Calculated properties

crystal & case & theory & remark & standard Gibbs energy change at 25 °C [kJ/mol] \\
\hline
aqueous conversion of [Cu(NH3)2(H2O)4]³⁺ (octahedral, triplet) to [Cu(NH3)2(H2O)4]³⁺ (octahedral, singlet) & - & ωB97M-V/SMD//B3LYP-D4 with no outer waters & not checked against measurements & 9.3 \\
aqueous conversion of [Mg(C4H3O6)(H2O)4]⁻ (octahedral, singlet, ligand bound by 1 alcohol O and 1 alcohol OH, protonated at coordinated alcohol O) to [Mg(C4H4O6)(OH)(H2O)2]⁻ (octahedral, singlet, ligand bound by 1 alcohol OH and 2 carboxyl O, protonated at alcohol O and coordinated alcohol O) & balanced by liquid water; ligand, in any protonation state: L-tartrate & PBE0-D3(BJ)/SMD//B3LYP-D4 with no outer waters & not checked against measurements & -6.1 \\
aqueous conversion of [Ba(HO2)(OH)(H2O)5] (capped trigonal prismatic, singlet, ligand bound by 1 OH, protonated at coordinated O) to [Ba(HO2)(OH)(H2O)4] (capped trigonal prismatic, singlet, ligand bound by 1 O and 1 OH, protonated at coordinated O) & balanced by liquid water; ligand, in any protonation state: peroxide & ωB97M-V/SMD//B3LYP-D4 with 12 explicit outer waters and a learned potential's vibrations & not checked against measurements; unsure by about 10 kJ/mol; a species may have a lower form & 16.0 \\
aqueous conversion of [Ba(C6H6O7)(H2O)8] (distorted bicapped square antiprismatic, singlet, ligand bound by 1 alcohol OH and 1 carboxyl O, protonated at carboxyl O and coordinated alcohol O) to [Ba(C6H6O7)(H2O)5] (pentagonal bipyramidal, singlet, ligand bound by 2 carboxyl O, protonated at alcohol O and carboxyl O) & balanced by liquid water; ligand, in any protonation state: citrate & r2SCAN-D4/SMD//B3LYP-D4 with no outer waters & not checked against measurements & -18.0 \\